low-density a-InGaZnO$_4$ model with ρ = 5.53 g·cm⁻³, Ga atom (bonded to 4 O; 2.48 Å from the defect) at an O vacancy (charge +2; the missing O was bonded to 1 In and 2 Ga; nearest metals In at 2.3 Å, Ga at 2.5 Å, Zn at 2.9 Å, Ga at 3.1 Å and Ga at 3.5 Å) | HSE06 on r2SCAN geometries (remark: such values missed their lab check; a learned potential made the glass) | quadrupole coupling C_Q of ⁷¹Ga: 20.2 MHz